Calculated properties

Formula; Space group; System; Theory; Result
NaMgHBr2; No. 47; -; PBEsol0; calculated smallest direct gap 5.711 eV
Fe2Ni; No. 164; +1.5% biaxial strain in the (10-10) plane; PBEsol; atomic volume 11.1 Å^3/atom